Calculated properties

We ran PBEsol + a wind-force scattering model on the hop of a single Sb impurity into an adjacent Ru vacancy in ruthenium (Ru) (No. 194) (jump distance 2.64 Å, fractional displacement (0.33, 0.67, 0.5)) (remark: the same calculation in r2SCAN missed its lab check; its sign is often wrong in transition metals) and found that its electron-wind coefficient K, the wind's effective charge times the resistivity (negative if pushed along the electron flow) (current along the jump) is 110 μΩ cm.